Computed values

## a free-standing (-101) film of 8 cation layers cut from monoclinic (P21/c) Hf0.5Zr0.5O2, Hf and Zr in alternate planes, at +3% biaxial strain, bare
PBEsol on r2SCAN+rVV10 geometries results
remark: not checked against measurements
E_surf (mean of both faces, relative to the equally strained crystal): 1.24 J m⁻²
formation energy from unstrained monoclinic (P21/c) bulk: 440.5 meV per cation
energy of the equally strained parent crystal relative to the unstrained bulk monoclinic (P21/c) phase: 79.8 meV per cation
abs(E_vac(top face) − E_vac(bottom face)): 0.00 eV

## unsupported (101) nanosheet comprising 5 cationic layers of t-HfO2 (P42/nmc), Miller indices referred to a 3.6 × 3.6 × 5.2 Å cell, NH substituted for O, 4 per 45 Å² surface cell on each side
r2SCAN+rVV10 results
remark: not checked against measurements; it may have no barrier to the lower form; only metastable
E_surf (mean of both faces, relative to the crystal and free NH3 and H2O at 0 K): 3.15 J m⁻²
excess energy over the bulk monoclinic (P21/c) polymorph and free NH3 and H2O molecules at 0 K: 1005.5 meV per cation
ΔE per O → NH substitution vs. the bare slab (NH3 in, H2O out, negative if favorable): 1.108 eV
ΔE above the lowest-energy configuration found for the same film: 17 meV per cation

## a free-standing (010) film of 6 cation layers cut from polar orthorhombic (Pca21) ZrO2, polar axis c, at -3% biaxial strain, bare
r2SCAN+rVV10 results
remark: not checked against measurements
E_surf (mean of both faces, relative to the equally strained crystal): 2.13 J m⁻²
formation energy from unstrained monoclinic (P21/c) bulk: 671.0 meV per cation
energy of the equally strained parent crystal relative to the unstrained bulk monoclinic (P21/c) phase: 111.9 meV per cation
abs(E_vac(top face) − E_vac(bottom face)): 0.03 eV

## 6-cation-layer brookite TiO2(001) slab in vacuum, orientation given for a 9.2 × 5.4 × 5.1 Å bulk cell, uncapped film at its equilibrium in-plane lattice constants, areas referred to the as-cut film
one-shot HSE06 on r2SCAN+rVV10 orbitals and geometries results
remark: not checked against measurements
E_surf (mean of both faces): 0.93 J m⁻²

## WSi2, (1 1 -1) facet, C11b structure, unreconstructed, vicinal to (110), third lowest-energy edge termination in PBEsol at midway chemical potentials, whose least coordinated atom is W with 5 neighbours, with 1 fewer Si atom per period than the crystal and its terraces would have
LDA on rescaled PBEsol geometries results
remark: not checked against measurements
E_surf (chemical potentials midway between the pure elements' limits): 3.33 J m⁻²

## freestanding ZnO thin film with (110) surfaces and 10 cation layers derived from the Fm-3m rocksalt structure, uncovered surfaces
r2SCAN on r2SCAN+rVV10 geometries results
remark: not checked against measurements
E_surf (mean of both faces): 1.76 J m⁻²
E_rel (ref. bulk WZ, P63mc): 484.9 meV per cation
energy of the crystal that it was cut from relative to the bulk wurtzite (P63mc) phase: 203.3 meV per cation
abs(E_vac(top face) − E_vac(bottom face)): 0.00 eV